Computed values

Formula, Case, Theory, Remark, Lower limit of the base-10 logarithm of the rate of uptake on Si3N4 relative to that on SiO2 at 150 °C, Lower limit of the base-10 logarithm of the rate of uptake on Si3N4 relative to that on SiO2 at 250 °C, Lower limit of the base-10 logarithm of the rate of uptake on Si3N4 relative to that on SiO2 at 350 °C, "log10 of the Si3N4/SiO2 uptake rate ratio, upper limit, at 150 °C", "log10 of the Si3N4/SiO2 uptake rate ratio, upper limit, at 250 °C", "log10 of the Si3N4/SiO2 uptake rate ratio, upper limit, at 350 °C"
amorphous Si3N4 film surface (4.3 NH2/nm² and 4.3 NH/nm²) against amorphous SiO2 film surface (4.1 OH/nm²), "initial uptake of tricarbonyl(trimethylenemethane)ruthenium after the inhibitor butanal (100 Pa; a layer with a one-molecule gap in each cell wherever it stays), precursor at 10 Pa", transition-state theory on rev-vdW-DF2//r2SCAN+rVV10 (no better than guessing on published processes), "this method missed its lab check on sticking probabilities; first steps on ideal surfaces, not a film's selectivity; one patch of a glass that a learned potential made; the limits are for a further step that takes 1 s or no time; the reference surface relaxed to a lower form; the slab has a lower form; this approach missed its lab check on selectivity", -6.4, -6.5, -5.2, -1.2, 1.4, 3.4